{"compound": "the aqueous conversion of [Cr(C2H7NO)(C2H8NO)(OH)(H2O)2]³⁺ (octahedral, quartet, ligand bound by 2 alcohol OH and 1 amine N, protonated at amine N and coordinated alcohol O ×2) to [Cr(C2H7NO)(C2H8NO)(OH)(H2O)3]³⁺ (octahedral, quartet, ligand bound by 1 alcohol OH and 1 amine N, protonated at alcohol O, amine N and coordinated alcohol O)", "system": "balanced by liquid water; ligand, in any protonation state: ethanolamine", "method": "ωB97M-V/SMD//B3LYP-D4 with 12 explicit outer waters and a learned potential's vibrations", "remark": "not checked against measurements; unsure by about 10 kJ/mol", "ΔG⦵ at 25 °C [kJ/mol]": 26.0}
{"compound": "hexagonal gallium mononitride", "system": "complex formed by interstitial Be and Fe at the Ga position, charge +2, spin 5/2, about Cs symmetry, nucleus: Ga with 4 N at 1.94 to 1.96 Å, 3.19 Å from the atom with the most spin, mean of 2 alike", "method": "DD-PBE0 on HSE06 geometries", "⁶⁹Ga quadrupole coupling constant [MHz]": 5.65, "spin-up minus spin-down electron count in the atom's Voronoi cell [electrons]": 0.010}